Simulation summary

[DD-RSH-CAM] MgAl2O4 spinel, Zr replacing Al: shortest Zr–O bond length, q = -2 = 2.23 Å, Zr dopant offset from the lattice site at q = -2 = 0.26 Å
[DFT-HSE06] MgZnO2 (Pmc21), Zr replacing Zn, alloy with ordered site occupancies (remark: this charge state isn't settled): shortest Zr–O bond length, q = +2 = 1.97 Å, Zr dopant offset from the lattice site at q = +2 = 0.11 Å